DFT results

HSE06-D3(BJ)//r2SCAN+rVV10 gives the reaction O-H* + CrCp2 → O-Cr(C5H5)* + CpH (first ligand exchange) on silanol-terminated SiO2(101) in the α-cristobalite structure, αOH = 4.9 OH/nm² (single silanols only) (lateral cell area of 1.63 nm²) (remark: not checked against measurements) a binding energy before reaction (negative if bound) of -0.79 eV, an overall reaction energy, from separated reactants to separated products of 0.27 eV, a reaction energy ΔE, separated reactants → separated products, at the most favorable site found of -0.42 eV, an E(adsorbed products) − E(separated reactants), before desorption of -0.36 eV and a desorption energy of the volatile product of 0.63 eV.
RPBE//r2SCAN+rVV10 gives the etch step F2(g) → F (on a further Ge) + F (on a further Ge), with the surface's Ge-H parted, and Ge-H and H-F formed (the first reaction of F2 near the Ge-Ge back bond of (*Ge)GeF3; once the site has reacted with 2 HF) on H-terminated Ge(111) (one H per surface Ge atom) (1.25 nm² slab model) (remark: not checked against measurements) a binding energy of the reactant to the surface (negative if bound) of 0.02 eV and a product energy relative to the separated reactants of -4.23 eV.